DFT results

Formula & Symmetry & Theory & Remark & Heat of formation [eV per atom] \\
\hline
CaTlScN2 & R3m & TPSS & doubtful: it includes the strain energy of another functional's geometry & -0.83 \\
Rh2Eu2HoGe3 & Cmcm, orthorhombic & PBE+U & - & -0.73 \\
TbCrTeO6 & P-31c & PBE+U & - & -2.54 \\
W2HfO6 & C2, monoclinic & DFT (LDA) & doubtful: it includes the strain energy of another functional's geometry & -2.44 \\